Computed values

We ran RPBE on a (131) slab of CaYNi4Si4 (space group Cmmm) (slab: large) and found that its RPBE adsorption energy of H is -0.32 eV, its RPBE adsorption energy of N is -0.65 eV and its RPBE adsorption energy difference E_ads(H) − E_ads(N) is 0.33 eV.

When InAlSe3 (space group Cc) is calculated with DFT-r2SCAN, the E_form is -0.86 eV per atom.

When CsBiWO6 (space group Pnma) (element: O, face: (0 1 1)) is calculated with DFT-r2SCAN, the formation energy of a surface O vacancy is -0.15 eV.

When Ta3VNi2 (space group Fmm2) is calculated with DFT-r2SCAN, the theoretical bandgap energy is 0.00 eV.

When CrSb2O6 (space group C2/c) is calculated with r²SCAN+U, the largest site-resolved magnetic moment is 2.44 μB, the magnetization is 0.00 T and the ferromagnetic stabilization energy relative to the lowest competing magnetic order is -8 meV per magnetic atom.

When CsYTe4 (space group P4/nbm) (pair: Cs Y) is calculated with a learned potential, the lowest two-atom swap energy from a machine-learned potential (MLIP-relaxed cells, no DFT relaxation) is 4.54 eV and the machine-learned potential energy difference, lowest competing ordering minus the given structure, in cells relaxed by that potential and not by DFT (smallest cells, or any size if clearly below that structure) is 47 meV atom⁻¹.

When Zr2WO4(PO4)2 (space group Pbcn) is calculated with DFT-r2SCAN, the bulk modulus B is 67 GPa. When it is measured, the bulk modulus is 61.3 GPa (298 K).

When La3Nb4C7 (space group Immm) (no spin) is calculated with DFT-r2SCAN, the D_calc is 6.63 g/cc, the atomization energy per atom is 6.92 eV per atom and the total density of states (TDOS) at EF is 0.209 per eV per atom.